Simulation summary

At the r2SCAN+rVV10 level, bismuth thorium telluride (BiThTe) (P4/nmm) shows a shear modulus of 32 GPa and an elastic modulus of 83 GPa.

According to r²SCAN, AcBN2 (P-1) has a shear modulus of 56 GPa and an elastic modulus of 146 GPa.

According to r²SCAN, SrHfTeO6 (P312) has a shear modulus of 46 GPa and an elastic modulus of 119 GPa.

At the PBEsol level, barium nickel nitride (Ba2Ni3N2) (Aea2) shows a shear modulus of 26 GPa and an elastic modulus of 70 GPa.